## h-boron nitride, complex formed by O replacing N and O replacing N, at the measured lattice, charge -1, spin 1/2, about C1 symmetry, nucleus: B with 2 N at 1.45 to 1.48 Å and 1 B at 1.63 Å, 1.63 Å from the atom with the most spin
hybrid DFT (HSE06) results
quadrupole coupling eQVzz/h of ¹¹B: 3.31 MHz
field-gradient asymmetry η: 0.61
net spin on the atom (in its Voronoi cell): 0.220 electrons
net s spin on the atom (in its PAW sphere): 0.007 electrons
net p spin on the atom (in its PAW sphere): 0.106 electrons